amorphous form of InGaZnO₄, Zn atom (neighbours O at 1.93, 1.97, 2.01 and 2.10 Å; nearest metal Zn at 3.05 Å; 4.52 Å from the defect) at an O vacancy holding one H (charge 0; as H on metal; the missing O was bonded to 2 Ga and 1 Zn; nearest metals Ga at 1.9 Å, Zn at 2.5 Å, Ga at 2.9 Å, Ga at 3.0 Å and In at 3.6 Å)
functional: LAK on r2SCAN geometries
remark: not checked against measurements; a learned potential made the glass; the isotropic part lacks core polarization; this form is never the stable one in HSE06
a_iso(⁶⁷Zn): 11.8 MHz
smallest-magnitude principal value of the ⁶⁷Zn hyperfine tensor: 10.8 MHz
principal ⁶⁷Zn HFCC (middle in magnitude): 11.5 MHz
largest-magnitude principal value of the ⁶⁷Zn hyperfine tensor: 13.1 MHz